First-principles data

PBEsol ΔSCF on r²SCAN+rVV10 geometries gives a C atom (bonded to 3 H and N; C-N 1.46 Å; one of 4 alike) of intact adsorbed Sn(NMe2)4 on uncovered (110) face of tungsten (adsorbed at a surface density of 0.88 × 10¹⁴ per cm²) (remark: its lab check passed, but had no case like this; at best metastable, as a reacted form is lower) a C 1s core-level binding energy relative to E_F (calibrated against one experimental peak) of 285.15 eV. r²SCAN ΔSCF on r²SCAN+rVV10 geometries predicts that a C atom (bonded to 3 H and N; C-N 1.47 Å; one of 2 alike) of intact adsorbed HfCp(NMe2)3 on hydroxylated wurtzite ZnO(0001) (5.6 bridging OH/nm²) (adsorbed at a surface density of 0.92 × 10¹⁴ per cm²) (remark: its lab check passed, but had no case like this; the slab has an unscreened polarization field; partly dissociated, with a bond stretched by over 18%; the slab's own field lowers the top's lines by roughly 0.2 eV against the substrate's; a bond of the surface opens) has a BE(C 1s) relative to E_vac of the surface prior to adsorption (single-line experimental calibration) of 288.19 eV.